First-principles data

compound; space group; functional; result
potassium calcium beryllium chloride KCaBeCl5; C2/c, no. 15; r2SCAN+rVV10; "shortest Be–Cl distance 2.04 angstrom; shortest Ca–Cl distance 2.59 angstrom; shortest K–Cl distance 2.96 angstrom"
Hf; R-3m, no. 166; r²SCAN; d_NN(Hf–Hf) 3.14 angstrom
calcium yttrium copper germanide Ca2YCu4Ge4; Immm, no. 71; r²SCAN; "shortest Cu–Ge distance 2.49 angstrom; shortest Y–Ge distance 2.96 angstrom; shortest Ca–Ge distance 3.00 angstrom"
NpLa3P2N8; P-3m1, no. 164; r²SCAN; "shortest P–N distance 1.59 angstrom; shortest La–N distance 2.21 angstrom; shortest Np–N distance 2.21 angstrom"
Ca2Mg6Zn intermetallic; C2/m, no. 12; r²SCAN; "shortest Mg–Zn distance 2.69 angstrom; d_NN(Mg–Mg) 2.96 angstrom; shortest Ca–Mg distance 3.32 angstrom"
lanthanum cobalt germanide La2Co2Ge; C2/c, no. 15; r²SCAN; "d_NN(Co–Co) 2.31 angstrom; shortest Co–Ge distance 2.61 angstrom; shortest La–Co distance 2.96 angstrom"
iridium gold silicide Ir2AuSi4; R-3m, no. 166; r²SCAN; "shortest Ir–Si distance 2.41 angstrom; shortest Ir–Au distance 2.68 angstrom"
Hf4IrAu intermetallic; P4/mmm, no. 123; r²SCAN; "shortest Hf–Ir distance 2.83 angstrom; shortest Hf–Au distance 2.96 angstrom"
cesium cerium tin selenide Cs3Ce3SnSe8; R-3m, no. 166; r2SCAN+rVV10; "shortest Sn–Se distance 2.84 angstrom; shortest Ce–Se distance 2.94 angstrom; shortest Cs–Se distance 3.60 angstrom"
VRhPt intermetallic; C2/m, no. 12; r²SCAN; "shortest V–Rh distance 2.52 angstrom; shortest V–Pt distance 2.66 angstrom"
Sc2Hf2Sn2C; I4/mmm; r²SCAN; "shortest Hf–C distance 2.22 angstrom; shortest Sc–C distance 2.33 angstrom; shortest Sc–Sn distance 3.02 angstrom"
Sc2Rh4Ir2B; I4/mmm; r²SCAN; "shortest Ir–B distance 2.06 angstrom; shortest Rh–B distance 2.07 angstrom; shortest Sc–Rh distance 2.82 angstrom"